Calculated properties

| compound | case | theory | remark | result |
|---|---|---|---|---|
| the reaction SiCl3OCH(CH3)2* → CH3CH(CH3)O* + SiCl3* on Si/Ti-terminated C54-TiSi2(131) (axes a < b < c) | - | RPBE//rev-vdW-DF2 | not checked against measurements | reaction energy at infinite separation of the adsorbed species -1.91 eV |
| the reaction cyclo[C(CH2CH3)(SiI)CHCHCHCH]* → cyclo[C(CH2CH3)(Si)CHCHCHCH]* + I* on Ni/Si-terminated NiSi(010) (axes b < a < c) | - | r2SCAN+rVV10//rev-vdW-DF2 | not checked against measurements | reaction energy at infinite separation of the adsorbed species -0.15 eV |
| hydroxylated monoclinic HfO2(001), with 7.6 bridging OH per nm² | reaction O-H* + O-GaMe2* → (O)2GaMe* + CH4 (later ligand exchange; following O-H* + GaMe3 → O-GaMe2* + CH4; the grafted Ga is bonded to two O of the surface), 1.06 nm² cell | HSE06-D3(BJ)//r2SCAN+rVV10 | not checked against measurements; may be largely strain | ΔE_rxn (to separated products) 0.39 eV; surface reaction energy before desorption of the gaseous product 0.10 eV; ΔE for desorption of the volatile product 0.29 eV |
| HfF4(100) | ligand transfer F* + SiI4 → I* + SiFI3, which hands I to a top Hf atom (originally bonded to 6 F), 1.52 nm² cell | HSE06-D3(BJ)//r2SCAN+rVV10 | not checked against measurements; the product has a lower form | reaction energy at infinite separation of both reactants and products 0.24 eV; desorption energy of the gaseous reaction product 0.96 eV |
| reaction HCOOH* → HCO* + OH* on Ru(0001) precovered with 1.3 hfac per nm² | 1.59 nm² cell, hfac: hexafluoroacetylacetonate | rev-vdW-DF2 | not checked against measurements; an adsorbed state may be short-lived | reaction energy at infinite separation of the adsorbed species -0.34 eV |
| Si(111), with one F on each top Si atom | etch step (*Si)2SiF2 + Br(g) → (*Si)SiBrF2 + *Si• (Br• breaking the Si-Si back bond; once the site has reacted with 1 F2), 1.15 nm² cell | rev-vdW-DF2//r2SCAN+rVV10 | not checked against measurements; an adsorbed atom starts beneath the surface; the path was followed in a higher electronic state; without the halogen atom's spin-orbit coupling | reaction energy referenced to the separated reactants -1.64 eV |
| glassy Hf2Si2O5N2 | reaction Si-O + H2 → Si-H + H-O of one molecule with one Si-O bond, 1.61 Å Si–O bond, the one site taken for a low TS, attacked Si neighbours 3 O and 1 N, leaving O neighbours 1 Si and 1 Hf, 97° to the bond | rev-vdW-DF2 on r2SCAN+rVV10 geometries | the same calculation in r2SCAN+rVV10 missed its lab check on reaction energies; a learned potential made the glass; other bonds change too; the search is unsure in glasses with a metal; the attacked bond doesn't fully break | product-state energy with the free molecule plus empty glass as the zero of energy (negative = more stable) 0.94 eV |
| clean AlN(000-1)-(2×2) with Al adatoms | reaction NH2N(CH3)2(g) → NH2* + N(CH3)2* (dissociative adsorption; NH2 goes to the N rest atom and N(CH3)2 to the Al adatom) at an adatom and the nearest rest atom (bare Al and bare N), A = 1.00 nm² per surface cell | HSE06-D3(BJ)//r2SCAN+rVV10 | not checked against measurements; a state may be no true minimum | energy of reaction, from isolated reactants to product -2.74 eV |
| otherwise uncovered (110) surface of GaP | reaction In(CH3)2* → InCH3* + CH3* (decomposition of an adsorbed fragment; the group's CH3 moves to a surface Ga atom that is three or more bonds from its site, and its In atom bonds to a surface Ga atom that is three or more bonds from its site) at two bonded surface atoms (Ga-CH3 and P-In(CH3)2), A = 1.25 nm² per surface cell | r2SCAN+rVV10 | not checked against measurements | reaction energy (ΔE_rxn) 0.21 eV; reaction energy for forming the product at the most favourable site found -0.68 eV |
| Cu–CH3N(CH3)CH2C(CH3)O bond scission in Cu(CH3N(CH3)CH2C(CH3)O)* on the Al/Cu-terminated (101) surface of θ-CuAl2, giving Cu* + CH3N(CH3)CH2C(CH3)O* | - | r2SCAN+rVV10//rev-vdW-DF2 | this method puts whole depositions too far uphill | reaction energy at infinite separation of the adsorbed species -0.38 eV |
| reaction IrCp(CO)2* + H* → Ir(CO)2* + CpH* on Ir(100) | - | RPBE//rev-vdW-DF2 | this method puts whole depositions too far uphill; an adsorbate's ring lies on the surface, and has nearly left its metal | reaction energy at infinite separation of the adsorbed species -0.26 eV |
| α-cristobalite SiO2(101) with 4.9 single Si-OH groups per nm² | reaction O-Ta(NMe2)4* + O → O-Ta(NMe2)3(NMeCH2)* + OH (hydrogen abstraction by a radical; following O-H* + Ta(NMe2)5 → O-Ta(NMe2)4* + HNMe2; the grafted Ta is bonded to one O of the surface), A = 1.63 nm² per surface cell | r2SCAN+rVV10 | not checked against measurements; other bonds change too | E_rxn (separated products vs. separated reactants) -1.03 eV |
| elementary step AlH(CH3)2* → AlH(CH3)* + CH3* on Al3Sc(111) (Al/Sc termination) precovered with 8.6 Cl per nm² | in-plane cell area 1.16 nm² | RPBE//rev-vdW-DF2 | this method puts whole depositions too far uphill; an adsorbed state may be short-lived | reaction energy at infinite separation of the adsorbed species 0.09 eV |
| fluorosilicate glass (SiOF) with 7% F (modelled as Si36F8O68) | reaction Si-O + HBr → Si-Br + H-O of one molecule with one Si-O bond, at one 1.62 Å bond picked as typical, with the attacked Si bonded to 4 O, and the leaving O to 2 Si at an angle of 150° to the bond | rev-vdW-DF2 on r2SCAN+rVV10 geometries | the same calculation in r2SCAN+rVV10 missed its lab check on reaction energies; the glass is a bond-switching model | product-state energy with the free molecule plus empty glass as the zero of energy (negative = more stable) 1.04 eV |
| a-Si3N4 with 4.3 NH2/nm² and 4.3 NH/nm² | etch step (*N)2SiF2 + HF(g) + H2O(g) → (*N)SiF3 + *NH + H2O(g) (HF breaking the Si-N back bond, with H2O as the proton's relay; once the site has reacted with 1 HF), fourfold-coordinated Si, initially 1.59/1.60 Å from its F neighbors and 1.71/1.73 Å from its N neighbors, 1.71 Å bond dissociates, 1.16 nm² simulation cell | rev-vdW-DF2//r2SCAN+rVV10 | not checked against measurements; its edge-sharing tetrahedra may be unusually reactive; one patch of a glass that a learned potential made; one site of one small amorphous model; the surface is metastable, as it has a lower form | energy of reaction for infinitely separated reactants and products -0.77 eV; reaction energy ΔEr (free reactants to adsorbed products, desorption excluded) -1.20 eV |
| Ge(111), with one H on each top Ge atom | etch step (*Ge)SiH2(OH) → *GeH + SiH(OH)(g) (SiH(OH) leaving), 1.25 nm² cell | HSE06-D3(BJ)//r2SCAN+rVV10 with a CCSD(T) cluster correction | r2SCAN+rVV10 missed its lab check on desorption | ΔEr (final state: separated products) 2.42 eV |